Computed values

Calculations on Cu at the Σ5 twist boundary on the (001) plane of bcc Mo (1.01 solutes per nm² of boundary) with RPBE (remark: the same calculation in r2SCAN missed its lab check) yield a segregation energy from its most stable site in bulk Mo (negative if bound) (most stable site) of -0.74 eV.